Computed values

Task: estimate the harmonic transition-state theory on RPBE//rev-vdW-DF2 result for SiF$_2$(CH$_3$)$_2$(a) → SiF$_2$CH$_3$(a) + CH$_3$(a) on the molybdenum (110) surface (remark: DFT didn't follow the whole path).
Answer: log₁₀(k_−1/s⁻¹), reverse step, per site with θ = 1 for each reacting adsorbate, T = 300 °C -2.4 and log10 γ at 300 °C, γ = reaction probability per gas-surface collision -16.3